1. HgSnGeAsP (space group Pm, monoclinic), (1 0 1) face: r2SCAN E_surf 0.4 J/m2
2. Cu3BS4 (space group I-42m, tetragonal): r2SCAN magnetic moment 0.0 μB per atom
3. orthorhombic neodymium gallate: r2SCANh, of the electrons alone, at long wavelengths birefringence Δn 0.035, refraction index 2.065
4. MgVO3 (space group Cmcm, orthorhombic): r2SCAN+U (remark: without scattering by spins) a-axis lattice thermal conductivity κ_lat at 600 K (r2SCAN+U, phonon BTE) 5.90 W m-1 K-1, κ_lat,b (600 K, BTE, r²SCAN+U) 4.46 W m-1 K-1, c-axis lattice thermal conductivity at 600 K from the Boltzmann transport equation with r2SCAN+U 6.54 W m-1 K-1, maximum directional κL at 600 K from the r2SCAN+U phonon Boltzmann transport equation 6.54 W m-1 K-1, average κL at 600 K without isotope scattering (r2SCAN+U, phonon BTE) 5.65 W m-1 K-1
5. TiTa2Mo (space group Immm, orthorhombic): r2SCAN intermediate-to-maximum principal plasma frequency ratio 0.80, solar absorptance of a flat surface 37 %, T_vis (daylight, 200 nm thick film) 0.00 %, negative of the ratio of the real to the imaginary part of the permittivity at 555 nm 0.00, reflectance at 555 nm 50 %, reflectance difference between polarizations at 555 nm 10 points
6. BaSb3O6 (space group R-3), (11-23) surface: r2SCAN (remark: perhaps lowered by a distortion) E_surf 0.0 J/m2
7. InGaO2 (space group R-3m, rhombohedral): r2SCAN bulk modulus K 156 GPa
8. Y2ZrN3 (space group P-3m1, trigonal): r2SCAN smallest eigenvalue of the plasma frequency tensor 3.57 eV, intermediate-to-maximum principal plasma frequency ratio 1, solar absorptance of a flat surface 46 %, T_vis (daylight, 10 nm thick film) 91 %, negative of the ratio of the real to the imaginary part of the permittivity at 633 nm 0.46, reflectance at 633 nm 27 %